low-density amorphous structure of InGaZnO₄ at 4.75 grams per cubic centimetre, O atom (bonded to 1 Ga and 2 Zn; 3.75 Å from the defect) at interstitial H (charge +1; as a hydroxyl; nearest metals Zn at 2.4 Å, In at 2.5 Å, Zn at 2.8 Å, Zn at 2.9 Å and Ga at 3.2 Å); LAK on r²SCAN geometries (remark: such values missed their lab check; a learned potential made the glass; includes a lasting rearrangement of the glass); quadrupole coupling C_Q of ¹⁷O 4.27 MHz
amorphous indium gallium zinc oxide with an atomic ratio of In:Ga:Zn = 5:1:3, O atom (bonded to 3 In and 1 Ga; to 2 In and 1 Ga without the defect; 2.98 Å from the defect) at an O vacancy (charge 0; the missing O was bonded to 3 In and 1 Ga; nearest metals In at 2.0 Å, In at 2.1 Å, In at 2.3 Å, Ga at 2.6 Å and In at 3.5 Å); r2SCAN (remark: such values missed their lab check; a learned potential made the glass; it may ionize in a larger cell); quadrupole coupling C_Q of ¹⁷O -2.93 MHz; field-gradient asymmetry η 0.74